Computed values

Calculations on Nb1 O6 Sc1 Sr2 [C2/m, no. 12] with HSE06 yield a calculated widest gap near the Fermi level of 4.512 eV and a calculated gap between filled and empty levels of 4.512 eV.
Calculations on the (110) surface of MgPtPdAl [F-43m] (13.1 Å film) with mBEEF yield a density of states within about 0.2 eV of the Fermi level of 0.414 states/eV per atom.